DFT results

* amorphous Al2O3 on bixbyite In2O3(001), Al atom (bonded to 1 F at 1.73 Å and 4 O at 1.80 to 1.96 Å; bonded to the added F; 1.7 Å into the amorphous Al2O3 from the interface) at an O vacancy with added F (charge +1; 1.4 Å into the amorphous Al2O3 from the interface) in a stack: PBEsol ΔSCF on HSE06 geometries (remark: atoms' shifts narrowly missed their lab check; one small model of the interface; the frozen core made Al's shifts 12% off in test molecules) core-level Al 2p binding-energy shift (relative to the same atom without the defect) 0.56 eV, initial-state part of the Al 2p shift (relative to the same atom without the defect) 0.48 eV, final-state (screening) part of the Al 2p shift (relative to the same atom without the defect) 0.08 eV
* h-boron nitride in P6_3/mmc, complex formed by aluminum incorporated on the boron sublattice and oxygen incorporated on the nitrogen sublattice, at the measured lattice, charge -1, atom: Al with 2 N at 1.82 Å, 1 O at 1.91 Å and 1 B at 2.16 Å, part of the defect: HSE06 ΔSCF on r²SCAN geometries (remark: such values missed their lab check, which had only other elements) core-level Al 2p binding-energy shift (relative to Al on B's site at charge 0) -1.42 eV
* rhombohedral perovskite LAO, complex formed by nitrogen incorporated on the oxygen sublattice and a vacant oxygen site, charge +3, atom: Al with 4 O at 1.75 to 1.84 Å and 1 N at 1.87 Å, 1.9 Å from the defect: r²SCAN ΔSCF (remark: such values missed their lab check, which had only other elements) core-level Al 2p binding-energy shift (relative to the perfect crystal) -0.03 eV, initial-state part of the Al 2p shift (relative to the perfect crystal) 0.03 eV, final-state (screening) part of the Al 2p shift (relative to the perfect crystal) -0.06 eV
* epitaxial Al0.25Ga0.75N constrained to the in-plane lattice of its GaN(0001) substrate, Al atom (bonded to 1 H at 1.76 Å and 4 N at 1.93 to 2.00 Å; bonded to the added H; 1.6 Å into the Al0.25Ga0.75N from the interface at the Ga face (0001) of GaN) at interstitial H (charge -1; 2.3 Å into the Al0.25Ga0.75N from the interface at the Ga face (0001) of GaN) in a stack: PBEsol ΔSCF on HSE06 geometries (remark: atoms' shifts narrowly missed their lab check; one small model of the interface; the alloy is an ordered stand-in; the frozen core made Al's shifts 12% off in test molecules) core-level Al 2p binding-energy shift (relative to the mean line inside the Al0.25Ga0.75N without the defect) -0.57 eV, initial-state part of the Al 2p shift (relative to the mean line inside the Al0.25Ga0.75N without the defect) -0.47 eV, final-state (screening) part of the Al 2p shift (relative to the mean line inside the Al0.25Ga0.75N without the defect) -0.10 eV
* monoclinic hafnia in P2_1/c, complex formed by aluminum incorporated on the hafnium sublattice and sulfur incorporated on the oxygen sublattice, charge -1, on the O site with 4 Hf at 2.14 to 2.25 Å, atom: Al with 4 O at 1.80 to 1.99 Å and 1 S at 2.24 Å, part of the defect: PBEsol ΔSCF on r²SCAN geometries (remark: such values missed their lab check, which had only other elements) core-level Al 2p binding-energy shift (relative to Al on Hf's site at charge -1) -0.70 eV
* a-Al2O3 on a-InGaZnO4, Al atom (bonded to 5 O at 1.78 to 1.93 Å; 4.7 Å from the defect's centre; 1.1 Å into the amorphous Al2O3 from the interface) at an O vacancy with added N (charge +5; 1.9 Å into the amorphous InGaZnO4 from the interface) in a stack: PBEsol ΔSCF on HSE06 geometries (remark: atoms' shifts narrowly missed their lab check; one small model of the interface; includes a wider rearrangement of the stack; an unsure alignment; atoms move off their sites; the passivant doesn't stay bonded at the defect; the frozen core made Al's shifts 12% off in test molecules) core-level Al 2p binding-energy shift (relative to the same atom without the defect) 0.83 eV, initial-state part of the Al 2p shift (relative to the same atom without the defect) 0.87 eV, final-state (screening) part of the Al 2p shift (relative to the same atom without the defect) -0.04 eV
* (001)-oriented monoclinic HfO2 between (001)-oriented Ti3AlC electrodes, Al atom (bonded to 8 Ti at 2.65 to 2.81 Å and 1 Y at 3.41 Å; bonded to the added Y; 0.3 Å into the electrode from the electrode's outer plane) at Y on Hf's site (2.9 Å into the monoclinic HfO2(001) from the electrode's outer plane) in a stack: PBEsol ΔSCF on r²SCAN geometries (remark: atoms' shifts narrowly missed their lab check; one small model of the interface; the stack's own moments are left out; the frozen core made Al's shifts 12% off in test molecules) core-level Al 2p binding-energy shift (relative to the mean line inside the electrode without the defect) -0.51 eV, initial-state part of the Al 2p shift (relative to the mean line inside the electrode without the defect) -0.35 eV, final-state (screening) part of the Al 2p shift (relative to the mean line inside the electrode without the defect) -0.16 eV
* a-Al2O3 on a-InGa3Zn2O8, Al atom (bonded to 3 O at 1.74 to 1.77 Å and 1 N at 1.81 Å; bonded to the added N; 0.3 Å into the amorphous InGa3Zn2O8 from the interface) at an O vacancy with added NH (charge 0; 0.6 Å into the amorphous Al2O3 from the interface) in a stack: PBEsol ΔSCF on HSE06 geometries (remark: atoms' shifts narrowly missed their lab check; one small model of the interface; includes a wider rearrangement of the stack; the frozen core made Al's shifts 12% off in test molecules; includes this model's interface dipole) core-level Al 2p binding-energy shift (relative to the mean line inside the amorphous Al2O3 without the defect) -0.76 eV, initial-state part of the Al 2p shift (relative to the mean line inside the amorphous Al2O3 without the defect) -0.56 eV, final-state (screening) part of the Al 2p shift (relative to the mean line inside the amorphous Al2O3 without the defect) -0.20 eV
* Al2O3/GaN(0001) interface, Al atom (bonded to 4 O at 1.73 to 1.83 Å; 2.3 Å from the defect's centre; 2.1 Å into the amorphous Al2O3 from the interface at the Ga face (0001) of GaN) at an O vacancy with added 2 H (charge +4; 1.7 Å into the amorphous Al2O3 from the interface at the Ga face (0001) of GaN) in a stack: HSE06 ΔSCF (remark: atoms' shifts narrowly missed their lab check; one small model of the interface; the glass has partly ordered; includes a wider rearrangement of the stack; the passivant doesn't stay bonded at the defect; the frozen core made Al's shifts 12% off in test molecules) core-level Al 2p binding-energy shift (relative to the same atom without the defect) 2.22 eV
* Si3N4/Al0.25Ga0.75N stack with interfaces on the polar Al0.25Ga0.75N faces, Al atom (bonded to 4 N at 1.80 to 1.95 Å; 3.7 Å from the defect's centre; 1.4 Å into the Al0.25Ga0.75N from the interface at the N face (000-1) of Al0.25Ga0.75N) at interstitial H (charge -1; 4.6 Å into the Al0.25Ga0.75N from the interface at the N face (000-1) of Al0.25Ga0.75N) in a stack: r²SCAN ΔSCF on HSE06 geometries (remark: atoms' shifts narrowly missed their lab check; one small model of the interface; the frozen core made Al's shifts 12% off in test molecules) core-level Al 2p binding-energy shift (relative to the same atom without the defect) -0.56 eV
* a-ZrO2 on a-Al2O3, Al atom (bonded to 4 O at 1.76 to 1.95 Å and 1 Zr at 3.20 Å; 1.8 Å from the defect's centre; 1.0 Å into the amorphous Al2O3 from the interface) at an O vacancy (charge +1; spin moment 1 μB; 0.5 Å into the amorphous Al2O3 from the interface) in a stack: HSE06 ΔSCF (remark: atoms' shifts narrowly missed their lab check; one small model of the interface; the mean of any spin-split line; includes a move of the unpaired electrons, which photoemission may not show; the frozen core made Al's shifts 12% off in test molecules) core-level Al 2p binding-energy shift (relative to the same atom without the defect) -0.42 eV
* C-type scandia, complex formed by aluminum incorporated on the scandium sublattice and fluorine incorporated on the oxygen sublattice, charge -1, on the Sc site with 6 O at 2.12 Å, atom: Al with 5 O at 1.87 to 1.97 Å and 1 F at 1.94 Å, part of the defect: HSE06 ΔSCF on r²SCAN geometries (remark: such values missed their lab check, which had only other elements) core-level Al 2p binding-energy shift (relative to Al on Sc's site at charge 0) -0.06 eV
* alpha-aluminum oxide, iridium interstitial, charge +1, atom: Al with 4 O at 1.76 to 1.97 Å and 1 Ir at 2.20 Å, 2.2 Å from the defect: PBEsol ΔSCF on r²SCAN geometries (remark: such values missed their lab check, which had only other elements) core-level Al 2p binding-energy shift (relative to the perfect crystal) -0.45 eV
* monoclinic gallium(III) oxide, complex formed by aluminum incorporated on the gallium sublattice and the lithium interstitial, charge +1, on the Ga site with 6 O at 1.94 to 2.07 Å, atom: Al with 6 O at 1.87 to 1.99 Å, part of the defect: PBEsol ΔSCF on r²SCAN geometries (remark: such values missed their lab check, which had only other elements) core-level Al 2p binding-energy shift (relative to Al on Ga's site at charge 0) 0.39 eV
* Al2O3 on In0.5Ga0.5As(001) (As-term.), Al atom (bonded to 5 O at 1.84 to 2.21 Å and 1 As at 2.59 Å; bonded to the added O; 1.3 Å into the amorphous Al2O3 from the interface) at an As dangling bond (backed by one Al, one Ga and one In) with added OH (charge -2; 0.1 Å into the In0.5Ga0.5As from the interface) in a stack: PBEsol ΔSCF on HSE06 geometries (remark: atoms' shifts narrowly missed their lab check; one small model of the interface; the alloy is an ordered stand-in; the passivant doesn't stay bonded at the defect; the defect has rebonded away from its first site; the frozen core made Al's shifts 12% off in test molecules) core-level Al 2p binding-energy shift (relative to the mean line inside the amorphous Al2O3 without the defect) -0.99 eV, initial-state part of the Al 2p shift (relative to the mean line inside the amorphous Al2O3 without the defect) -0.18 eV, final-state (screening) part of the Al 2p shift (relative to the mean line inside the amorphous Al2O3 without the defect) -0.81 eV
* amorphous Al2O3 between TiN(001) electrodes with 5.2 more O per nm², Al atom (bonded to 4 O at 1.73 to 1.98 Å; 2.1 Å from the defect's centre; 3.6 Å into the amorphous Al2O3 from the electrode's outer plane) at an O vacancy (2.1 Å into the amorphous Al2O3 from the electrode's outer plane) in a stack: PBEsol ΔSCF on r²SCAN geometries (remark: atoms' shifts narrowly missed their lab check; one small model of the interface; the stack has a lower, rebuilt form; the frozen core made Al's shifts 12% off in test molecules) core-level Al 2p binding-energy shift (relative to the same atom without the defect) 0.88 eV, initial-state part of the Al 2p shift (relative to the same atom without the defect) 1.06 eV, final-state (screening) part of the Al 2p shift (relative to the same atom without the defect) -0.18 eV
* 1L MoS2 covered by amorphous Al2O3, Al atom (bonded to 3 O at 1.68 to 1.92 Å and 1 F at 1.77 Å; bonded to the added F; 2.5 Å into the amorphous Al2O3 from the interface) at an O dangling bond (backed by two Al) with F in place of the O (charge 0; 2.0 Å into the amorphous Al2O3 from the interface) in a stack: r²SCAN ΔSCF on HSE06+D3(BJ) geometries (remark: atoms' shifts narrowly missed their lab check; one small model of the interface; the frozen core made Al's shifts 12% off in test molecules) core-level Al 2p binding-energy shift (relative to the mean line inside the amorphous Al2O3 without the defect) 0.36 eV